Simulation summary

At the r2SCAN+rVV10 level, HgCd2Se3 in Cc shows an elastic constant (C11) of 76.9 GPa, an elastic constant (C12) of 44.3 GPa, an elastic constant (C13) of 40.0 GPa, an elastic constant (C22) of 77.1 GPa, an elastic constant (C23) of 40.0 GPa and an elastic constant (C33) of 81.8 GPa.

According to r²SCAN, Mg3HfIr4 in P4/mmm has an elastic constant (C11) of 310 GPa, an elastic constant (C12) of 95.3 GPa, an elastic constant (C13) of 129 GPa, an elastic constant (C33) of 270 GPa, an elastic constant (C44) of 106 GPa and an elastic constant (C66) of 73.9 GPa.

At the r²SCAN level, Th(HSO4)2(SO4) in P-1 shows an elastic constant (C11) of 105 GPa, an elastic constant (C12) of 39.5 GPa, an elastic constant (C13) of 42.8 GPa, an elastic constant (C22) of 56.6 GPa, an elastic constant (C23) of 26.2 GPa and an elastic constant (C33) of 66.0 GPa.

According to r²SCAN, Ca2NiSi2 in C2/m has an elastic constant (C44) of 29.5 GPa, an elastic constant (C55) of 42.8 GPa, an elastic constant (C66) of 30.2 GPa, an elastic constant (C15) of -9.3 GPa, an elastic constant (C25) of 16.2 GPa and an elastic constant (C35) of -16.4 GPa.

According to r²SCAN, SrAuInGa2 in Imm2 has an elastic constant (C44) of 32.6 GPa, an elastic constant (C55) of 29.0 GPa and an elastic constant (C66) of 30.1 GPa.

At the r²SCAN level, Gd2Si2O7 in P2_1/c shows an elastic constant (C11) of 271 GPa, an elastic constant (C12) of 52.6 GPa, an elastic constant (C13) of 55.6 GPa, an elastic constant (C22) of 197 GPa, an elastic constant (C23) of 65.4 GPa and an elastic constant (C33) of 233 GPa.

According to r²SCAN, ordered BaIn1.5Ga0.5 in Cm has an elastic constant (C11) of 75.0 GPa, an elastic constant (C12) of 21.5 GPa, an elastic constant (C13) of 12.1 GPa, an elastic constant (C22) of 66.9 GPa, an elastic constant (C23) of 17.3 GPa and an elastic constant (C33) of 74.3 GPa.

According to r²SCAN, BaPd2S3 in P41212 (remark: elastically unstable) has an elastic constant (C11) of 58.2 GPa, an elastic constant (C12) of 59.4 GPa, an elastic constant (C13) of 47.2 GPa, an elastic constant (C33) of 116 GPa, an elastic constant (C44) of 8.7 GPa and an elastic constant (C66) of 4.4 GPa.